We ran r2SCAN with HSE06 band edges on an interstitial Cu atom in γ-WO3 (remark: further charges may be stable) and found that its number of unpaired electrons (q = +3) is 0.00, its number of unpaired electrons (q = +2) is 1 and its number of unpaired electrons (q = +1) is 0.00.